Calculated properties

* Al4Ni2CoTi (P4/mmm), Hf incorporated on the Ti sublattice, 1 of 4 replaced: r2SCAN meta-GGA length of lattice vector a 3.960 angstrom, lattice parameter c 6.592 angstrom, average distance from the dopant site to its 12 nearest neighbors 2.752 angstrom, ΔV_atom/V_atom 1.466 %
* CaAg2SiSe4 (I222): HSE06 hybrid DFT theoretical E_g^dir 1.626 eV
* BiAu4Na2Rb6Sb3 (Cm): DFT (PBEsol) heat of formation -0.4 eV/atom
* MnFe6Pt2Ni (P4mm), Co substituting for Fe (next to 8 Fe and 4 Ni), 16.7% Co: DFT-LDA density of electronic states g(E) within roughly 0.4 eV on either side of the Fermi level 1.252 states/eV per atom, electron spin polarization in an energy window around E_F -21.97 %, net spin magnetisation per cell 14.3 μ_B, largest local spin magnetic moment μ_spin 2.685 μ_B
* SrAg3Ga2 (P-1), neutral Ga-on-Sr antisite, 24-atom cell: DFT (PBEsol) density of electronic states g(E) within roughly 0.4 eV on either side of the Fermi level 0.426 states/eV per atom
* Al2Fe3Si3 (P-1), Sb incorporated on the Si sublattice (6-fold site), 1 of 12 replaced: SevenNet-l3i5 (machine-learned potential) substitutional energy 1.3 eV
* ZrPtGa2 (Pnma): HSE06 hybrid DFT theoretical energy gap 0.0 eV
* Al2Ga2Mn3, (100) slab, ~8 Å thick, indexed on the ordered crystal's axes, outermost Al replaced by Sn: HISS (remark: doubtful) work function φ 4.6 eV
* ordered InP0.2As0.2Sb0.6 (Imm2), (0 1 0) slab, 4.5 Å thick film: r2SCAN+SOC (remark: doubtful: it includes the strain energy of another functional's geometry) surface energy per unit area 0.4 J m⁻²
* PbZrO3 (lead zirconate) (Pbam), S incorporated on the O sublattice (site 5 of 5), 1 of 24 replaced: HSE06 hybrid DFT length of lattice vector a 6.069 angstrom, lattice constant b 11.99 angstrom, lattice parameter c 8.201 angstrom, average distance from the dopant site to its 3 nearest neighbors 2.653 angstrom, ΔV_atom/V_atom 4.006 %
* C11b AlCr2 (I4/mmm), In incorporated on the Al sublattice, 1 of 9 replaced: HSE06 hybrid DFT (remark: doubtful: the average over energy may be far from the value at the Fermi level itself, and can even change the other way) density of electronic states g(E) within roughly 0.4 eV on either side of the Fermi level 0.462 states/eV per atom
* PdCoLa2C (P4/mmm), Zn incorporated on the Pd sublattice, 1 of 6 replaced: r2SCAN+rVV10 density of electronic states g(E) within roughly 0.4 eV on either side of the Fermi level 0.513 states/eV per atom
* Hg2CdS3 (I-4m2), (1 0 0) slab, 8.3 Å thick film: HSE06 hybrid DFT mean nearest-neighbor separation 2.484 angstrom, height difference between the highest and lowest nuclei in the film 6.695 angstrom, shortest interatomic distance 2.472 angstrom
* Al2C (P63/mmc), Pb incorporated on the Al sublattice, 1 of 36 replaced: HSE06 hybrid DFT density of electronic states g(E) within roughly 0.4 eV on either side of the Fermi level 0.108 states/eV per atom
* Al7Ag2Y2Sr (C2/m), neutral Sr interstitial, 36-atom cell, chemical potentials of the pure elements: SOGGA (remark: doubtful: it includes the strain energy of another functional's geometry) formation enthalpy 3.7 eV
* NiCoPd2Ge2 (P-4m2): r2SCAN meta-GGA cell volume per atom 13 Å^3/atom
* Ga9TeSe5S3 (P31m), close pair: r2SCAN+D3(BJ) energy change ΔE on forming the pair from isolated defects 0.091 eV
* Zr2AuAl2 (P4/mbm): HSE06 hybrid DFT (remark: doubtful: it includes the strain energy of another functional's geometry) heat of formation -0.7 eV/atom
* Ag2ZnSiS4 (Pc), I substituting for S (site 4 of 4), 1 in 16: DFT (PBEsol) largest local spin magnetic moment μ_spin 0.215 μ_B
* MoZr5Hf2C4N4 (Fmm2), two solute atoms near each other: HSE06 hybrid DFT (remark: doubtful: it includes the strain energy of another functional's geometry) energy change ΔE on forming the pair from isolated defects 0.442 eV
* Au6Ag5Ge (C2/m): HSE06 hybrid DFT density of electronic states g(E) within roughly 0.4 eV on either side of the Fermi level 0.237 states/eV per atom
* Ni4Sc3P4 (C2/m), neutral antisite Ni on the Sc sublattice (6-fold site), 33-atom cell, chemical potentials of the pure elements: HSE06 hybrid DFT (remark: doubtful: it includes the strain energy of another functional's geometry) formation enthalpy 3.8 eV
* ordered HgS0.75Te0.125Se0.125 (Pm): MS1 (remark: doubtful: it includes the strain energy of another functional's geometry) heat of formation -0.1 eV/atom
* Sr2N2Cl (C2/c), (0 1 0) slab, 8.1 Å thick film: vdW-DF3-opt2 E_vac − E_VBM 2.3 eV